Computed values

crystal; symmetry; system; functional; calculated E_gap [eV]
Co2Rh3Ru; P3m1; (11-20) slab, 4.0 Å film; HISS; 0.00